First-principles data

With PET-OMat-S (machine-learned potential), we obtain for 2H-YCuO2 (+0.8% (10-10) biaxial strain) an energy relative to the unstrained structure of 1.690 meV/atom and an average in-plane stress (σxx + σyy)/2 (tensile > 0) of 2.110 GPa. Calculations on Ti3C2N (space group I4/mmm) with GGA-PBEsol yield an electronic density of states near the Fermi level (within about 0.2 eV) of 0.265 states/eV per atom, a modulus of rigidity (Hill average) of 206.9 GPa, a Young's modulus E in the Hill approximation of 497.6 GPa, an elastic modulus C11 of 542.2 GPa, an elastic modulus C12 of 165.5 GPa and an elastic modulus C13 of 126.6 GPa.